Computed values

At the HSE06 level, the point defect Cr_{Ti} in rutile titanium dioxide (charge -1, spin 3/2, about D2h symmetry, nucleus: Ti with 6 O at 1.93 to 2.02 Å, 3.54 Å from the atom with the most spin, mean of 4 alike) (remark: not checked against measurements) shows a ⁴⁷Ti quadrupolar coupling constant of -15.8 MHz and a ηQ of 0.05.

According to DD-PBE0 on HSE06 geometries, C on O's site next to Ti on Hf's site in monoclinic HfO2 (P21/c) (charge -1, spin 1/2, on the O site with 4 Hf at a mean 2.20 Å, about C1 symmetry, nucleus: Ti with 6 O at 1.93 to 2.36 Å and 1 C at 1.98 Å, part of the defect, 1.98 Å from the atom with the most spin) (remark: not checked against measurements; this charge is never the stable one) has a ⁴⁷Ti quadrupolar coupling constant of -55.2 MHz.